We ran r²SCAN on AlB4N4P (Cm) and found that its energy of mixing from B5N4P and Al5N4P in the Imm2 structure is 53.12 meV/atom.